CoCu3 (Pm-3m, No. 221) by AM05 (remark: doubtful: it includes the strain energy of another functional's geometry) → mixing energy relative to Co and Cu in the Fm-3m structure 191.8 meV per atom